Computed values

Ba2NiIrO6 in P63mc by r2SCAN+U -> net magnetization 0.0 μB per atom
ordered In0.8Ga0.2P in I-4, tetragonal by HSE06 -> calculated smallest direct gap 1.57 eV; vs measured: In0.8Ga0.2P (alloy, F-43m): band gap 1.54 eV (single crystal, 300 K, direct, absorption)
GdRu2Si2 in I4/mmm, tetragonal by r²SCAN -> volume per atom 17 Å3/atom
CsVO2Cl2 in Pnma, orthorhombic by r²SCAN -> ρ 2.95 g/cm3, energy relative to the most stable decomposition products 17 meV per atom, crystal binding energy relative to isolated atoms 4.44 eV atom⁻¹